PBEsol+DMFT run on MgVCo4Ga2 [P4/mmm] finished: calculated band-gap energy = 0.00 eV